First-principles data

PtRb2As2 [Cmcm], (100) face, 13.2 Å slab / r2SCAN / mean distance to the nearest neighbour 2.830 Å / distance between the film's outermost nuclei 11.94 Å / shortest distance between two atoms 2.435 Å
MgRh2In [Fm-3m], (110) surface, 8.9 Å film / r2SCAN / mean distance to the nearest neighbour 2.681 Å / distance between the film's outermost nuclei 6.934 Å / shortest distance between two atoms 2.628 Å
CuMg5 [P-62m], (10-10) face, 13.8 Å slab / r2SCAN / mean distance to the nearest neighbour 2.926 Å / distance between the film's outermost nuclei 12.13 Å / shortest distance between two atoms 2.866 Å
InGa5TeSe5 [Cm], sheet, 1 layer / HSE06+D3 / mean distance to the nearest neighbour 2.486 Å / height between the outermost atoms 5.140 Å / lattice constant a 3.857 Å / lattice constant b 19.99 Å
SnNiSc, slab cut parallel to the (100) plane, ca. 10 Å thick, outermost tin exchanged for indium / PBEsol / mean distance to the nearest neighbour 2.564 Å / height between the outermost atoms 10.10 Å / distance from a replaced site to the nearest atom of the rest of the film 2.538 Å
double perovskite RhLa2MgO6, (010) face, 5.6 Å slab / r2SCAN / mean distance to the nearest neighbour 2.029 Å / distance between the film's outermost nuclei 4.833 Å / shortest distance between two atoms 1.922 Å
Ga3Co [P42/mnm], (100) face, 12.4 Å slab / PBEsol / mean distance to the nearest neighbour 2.351 Å / distance between the film's outermost nuclei 11.16 Å / shortest distance between two atoms 2.289 Å
Bi2Pd5Sr [Immm], (001) face, 5.7 Å slab / r2SCAN / mean distance to the nearest neighbour 2.761 Å / distance between the film's outermost nuclei 5.358 Å / shortest distance between two atoms 2.679 Å
FeCoScGe2 [I-4m2], (100) face, 3.9 Å slab / PBEsol / mean distance to the nearest neighbour 2.352 Å / distance between the film's outermost nuclei 3.614 Å / shortest distance between two atoms 2.307 Å
Sc3RhCo2Ge3 [Amm2], (010) surface, 16.6 Å film / r2SCAN / mean distance to the nearest neighbour 2.524 Å / distance between the film's outermost nuclei 15.40 Å / shortest distance between two atoms 2.358 Å
orthorhombic gadolinium chromite, (001) face, 10.5 Å slab / PBEsol (remark: not the ground state) / mean distance to the nearest neighbour 2.001 Å / distance between the film's outermost nuclei 9.592 Å / shortest distance between two atoms 1.879 Å
La2YSc [R3m], (11-20) surface, 3.5 Å film / r2SCAN / mean distance to the nearest neighbour 3.328 Å / distance between the film's outermost nuclei 2.387 Å / shortest distance between two atoms 3.185 Å
V3C [Cmcm], (010) surface, 12.6 Å film / r2SCAN / mean distance to the nearest neighbour 2.185 Å / distance between the film's outermost nuclei 11.48 Å / shortest distance between two atoms 2.132 Å
ZnRh2Y3Mg3 [P-62m], (10-10) face, 6.4 Å slab / r2SCAN / mean distance to the nearest neighbour 2.721 Å / distance between the film's outermost nuclei 5.176 Å / shortest distance between two atoms 2.667 Å
NiPt4Co2Fe3 [Pmm2], (110) face, 8.6 Å slab / PBEsol / mean distance to the nearest neighbour 2.517 Å / distance between the film's outermost nuclei 6.496 Å / shortest distance between two atoms 2.440 Å
BaCuSF [P4/nmm], (100) surface, 16.1 Å film / HSE06 / mean distance to the nearest neighbour 2.448 Å / distance between the film's outermost nuclei 15.07 Å / shortest distance between two atoms 2.246 Å
Co2Ge (dicobalt germanide), slab cut parallel to the (100) plane, ca. 7 Å thick, outermost cobalt exchanged for platinum / PBEsol / mean distance to the nearest neighbour 2.327 Å / height between the outermost atoms 6.916 Å / distance from a replaced site to the nearest atom of the rest of the film 2.427 Å
Pt2Th [I4/mmm], (001) face, 7.2 Å slab / r2SCAN / mean distance to the nearest neighbour 2.894 Å / distance between the film's outermost nuclei 4.405 Å / shortest distance between two atoms 2.858 Å
BaMgGaSn2 [I-4m2], (100) surface, 4.7 Å film / r2SCAN / mean distance to the nearest neighbour 2.977 Å / distance between the film's outermost nuclei 3.459 Å / shortest distance between two atoms 2.840 Å
Sn2Ca4N [I41/amd], (001) face, 7.2 Å slab / r2SCAN / mean distance to the nearest neighbour 2.630 Å / distance between the film's outermost nuclei 4.704 Å / shortest distance between two atoms 2.352 Å
Zr2Sc3N4 [R-3m], (10-11) face, 5.5 Å slab / r2SCAN / mean distance to the nearest neighbour 2.077 Å / distance between the film's outermost nuclei 6.269 Å / shortest distance between two atoms 1.932 Å
Mn2PbO6 [P-31m], (11-20) face, 7.4 Å slab / PBEsol (remark: not the ground state) / mean distance to the nearest neighbour 1.808 Å / distance between the film's outermost nuclei 7.267 Å / shortest distance between two atoms 1.597 Å
Bi2Ca3Sb [P63/mcm], (10-10) face, 14.3 Å slab / r2SCAN / mean distance to the nearest neighbour 3.202 Å / distance between the film's outermost nuclei 12.78 Å / shortest distance between two atoms 3.081 Å
AlCuIrHf [F-43m], (110) face, 4.4 Å slab / r2SCAN / mean distance to the nearest neighbour 2.540 Å / distance between the film's outermost nuclei 2.511 Å / shortest distance between two atoms 2.496 Å